DFT results

Formula  Space group  Case  Functional  Remark  Result
lanthanum cadmium nickel oxide (La4CdNiO4)  Cmmm, #65  -  DFT-r2SCAN  -  mean distance from Ni to its 22 nearest neighbours 3.831 Å
sodium gallium tin oxide (NaGaSnO4)  I-4, #82  -  MACE-MPA-0 (machine-learned potential)  -  elastic constant C44 27.22 GPa; Poisson's ratio (Hill average) 0.294; longitudinal speed of sound in a polycrystal 4.257 km/s; transverse speed of sound in a polycrystal 2.299 km/s; elastic Debye temperature 298.7 K
TaW intermetallic  Cmm2, #35  -  r²SCAN+SOC  -  volume 16.8 Å³/atom
calcium lanthanum iron carbide (CaLa3Fe4C4)  I4mm, #107  -  HSEsol  -  calculated band gap 0.00 eV
Ta3Co2Rh3 intermetallic  Cmmm, #65  -  DFT (LDA)  doubtful: it includes the strain energy of another functional's geometry  formation energy -0.35 eV/atom
Mg4ZnO5  I4/m  +1.5% biaxial strain in the (100) plane  rigid-ion Morse (force field)  -  volume 9.6 Å³/atom
sodium rhodium chloride (NaRhCl6)  R-3, #148  -  SevenNet-0 (machine-learned potential)  doubtful: it relaxed to a cell whose proportions differ from the given one's by over 8%; without LO-TO splitting  highest zone-center phonon 324 cm-1
CuAu2 intermetallic  C2/m, #12  keeping the PdAu2 lattice  EAM (force field)  without LO-TO splitting  highest zone-center phonon 142 cm-1
scandium zirconium nitride (ScZr2N3)  P-3m1, #164  keeping the YZr2N3 lattice  vdW-DF-cx+U+SOC  -  density of states within about 0.2 eV of the Fermi level 0.290 states/eV per atom
MoCuAl  Fmmm  on the lattice of RuCuAl  HSEsol  -  density of states within about 0.2 eV of the Fermi level 0.318 states/eV per atom
At2 Cd1  I-42d, #122  -  PET-MAD-S 1.6 (machine-learned potential)  -  shear modulus (Hill average) 4.28 GPa; Young's modulus (Hill average) 11.54 GPa; elastic constant C11 15.76 GPa; elastic constant C12 11.83 GPa; elastic constant C13 10.97 GPa; elastic constant C33 15.26 GPa
In4AlPAs4  R3m  -  DFT-HSE06  -  calculated band gap 0.94 eV
Ag2CdSnSe4  I-42m  +3% biaxial strain in the (110) plane  DFT-PBEsol  -  lowest optical phonon at the zone centre (negative if imaginary) 30.94 cm⁻¹
chalcopyrite CdSnP2  I-42d  -  optB88-vdW  -  volume 26.6 Å³/atom
Al1 As1 Ga2 P2  Cm, #8  -  TASK  -  calculated smallest direct gap 2.624 eV
CaGe  Cmcm  +3% biaxial strain in the (001) plane  r²SCAN-L  -  density of states within about 0.2 eV of the Fermi level 0.413 states/eV per atom; energy relative to the unstrained cell 12.93 meV/atom; mean in-plane stress, positive in tension 3.034 GPa
ordered KSe0.5S0.5  P63mc, #186  -  DFT-HSE06  doubtful: it includes the strain energy of another functional's geometry  energy of mixing from KS and KSe in the P63/mmc structure 10.87 meV/atom
cesium palladium selenide (Cs2PdSe2)  Immm, #71  -  mBEEF  -  electron effective mass 1.04 m_e
Sr2In intermetallic  I4/mmm, #139  -  rSCAN  -  volume 41.3 Å³/atom
LiAgCu intermetallic  Imm2, #44  -  DFT-r2SCAN  -  density of states within about 0.2 eV of the Fermi level 0.258 states/eV per atom; Drude plasma energy (mean over directions) 7.337 eV; resistivity times mean free path, ρλ (mean over directions) 9.909 10⁻¹⁶ Ω m²
calcium tin oxide (CaSnO3)  Imma, #74  -  HSE06+BSE  -  refractive index at 589 nm with excitons 2.026
sodium strontium thallium chloride (NaSr2TlCl6)  R3, #146  -  DFT-r2SCAN  without LO-TO splitting  highest zone-center phonon 230 cm-1
barium magnesium telluride (Ba4MgTe5)  R-3m, #166  -  DFT-PBEsol  -  elastic constant C13 27.00 GPa; elastic constant C33 51.71 GPa; elastic constant C44 25.21 GPa; Poisson's ratio (Hill average) 0.300; longitudinal speed of sound in a polycrystal 3.256 km/s; transverse speed of sound in a polycrystal 1.742 km/s
Nb2WAl3 intermetallic  R-3m, #166  -  DFT-r2SCAN  -  volume 16.2 Å³/atom